Computed values

## cubic GaSe (gallium monoselenide) (Fm-3m, cubic)
DFT-LDA results
electronic density of states near the Fermi level (within about 0.2 eV): 0.381 states/eV per atom
Fermi velocity averaged over the Fermi surface: 10.65 10⁵ m/s
ΔE (vs. R-3m phase): 126.5 meV/atom

## hexagonal VS (vanadium(II) sulfide) (P-6m2, hexagonal)
r2SCAN meta-GGA results
electronic density of states near the Fermi level (within about 0.2 eV): 0.732 states/eV per atom
Fermi velocity averaged over the Fermi surface: 3.543 10⁵ m/s
isotropic shear modulus μ (Hill approximation): 129.1 GPa
Hill-averaged Young's modulus: 311.7 GPa
C11: 318.6 GPa
C12: 89.21 GPa

## rhombohedral GaPZr2 (R-3m, rhombohedral)
DFT (PBEsol) results
electronic density of states near the Fermi level (within about 0.2 eV): 0.348 states/eV per atom
Fermi velocity averaged over the Fermi surface: 3.426 10⁵ m/s
isotropic shear modulus μ (Hill approximation): 41.40 GPa
Hill-averaged Young's modulus: 111.8 GPa
C11: 189.7 GPa
C12: 83.08 GPa

## TiCuZnCd (Pmmm)
optB88-vdW results
electronic density of states near the Fermi level (within about 0.2 eV): 0.869 states/eV per atom

## Zr2IClBr4 (Pm)
rVV10 results
electronic density of states near the Fermi level (within about 0.2 eV): 0.511 states/eV per atom

## tetragonal Ag8Ni (I4/mmm, tetragonal)
AM05 results
electronic density of states near the Fermi level (within about 0.2 eV): 0.333 states/eV per atom

## L10 PtV
vdW-DF2 results
electronic density of states near the Fermi level (within about 0.2 eV): 0.932 states/eV per atom
Fermi velocity averaged over the Fermi surface: 3.702 10⁵ m/s

## YHfZr2 (P4/mmm)
DFT-LDA results
electronic density of states near the Fermi level (within about 0.2 eV): 1.521 states/eV per atom
Fermi velocity averaged over the Fermi surface: 3.644 10⁵ m/s

## tetragonal PtSrTi (P4/nmm, tetragonal), constrained to the SrHfPt lattice
DFT (PBEsol) results
electronic density of states near the Fermi level (within about 0.2 eV): 1.057 states/eV per atom
direction-averaged ωp: 3.321 eV
intraband plasma frequency ωp (E ∥ ab): 3.943 eV
ħω_p,c: 1.409 eV
bulk resistivity × MFP, directional mean: 16.21 10⁻¹⁶ Ω m²
product of resistivity and electron mean free path in the ab plane: 11.34 10⁻¹⁶ Ω m²

## rhombohedral CuLaNiZn (R3m, rhombohedral), constrained to the YNiCuZn lattice
DFT (PBEsol) results
electronic density of states near the Fermi level (within about 0.2 eV): 0.643 states/eV per atom
Fermi velocity averaged over the Fermi surface: 4.220 10⁵ m/s
direction-averaged ωp: 4.786 eV
intraband plasma frequency ωp (E ∥ ab): 5.385 eV
ħω_p,c: 3.275 eV
bulk resistivity × MFP, directional mean: 10.56 10⁻¹⁶ Ω m²

## tetragonal BaLa2Mg3 (P4/mmm, tetragonal)
DFT-LDA results
electronic density of states near the Fermi level (within about 0.2 eV): 0.894 states/eV per atom

## TiW2Ir (P42/mmc)
DFT-LDA results
electronic density of states near the Fermi level (within about 0.2 eV): 0.912 states/eV per atom